InGaZnO4 quenched into the amorphous state at 3 K ps⁻¹, In atom (neighbours O at 2.00, 2.05 and 2.27 Å; H at 1.81 Å; nearest metal Zn at 3.25 Å; 1.81 Å from the defect) at an O vacancy holding two H (charge 0; as two H on metals; the missing O was bonded to 2 In and 1 Zn; nearest metals In at 2.0 Å, In at 2.1 Å, Zn at 2.2 Å, Ga at 2.9 Å and Zn at 3.3 Å) by r2SCAN ΔSCF (remark: not checked against measurements; a learned potential made the glass) → XPS chemical shift ΔE_b of the In 3d level relative to its mean in the defect-free film 0.48 eV